Calculations on the band of the bend of OH bonded to Si (mixed with the Si-O stretch of OH bonded to Si; motion of the slab's own bonds; the 2nd highest in wavenumber of 3 such; one mode per cell) at the reacting site before the step Ge-O-H* + Hf(NMe2)4 → Ge-O-Hf(NMe2)3* + HNMe2 (earlier: GeCl4 binds at O-H and loses Cl as HCl, then H2O replaces the grafted group's Cl with OH, releasing HCl (three times)) on α-cristobalite SiO2(101) surface with 4.9 single silanol groups per nm² (1.6 nm² surface cell) with DFT-PBEsol (remark: not checked against measurements) yield an infrared band strength per cell for out-of-plane polarisation of 0.6 km/mol.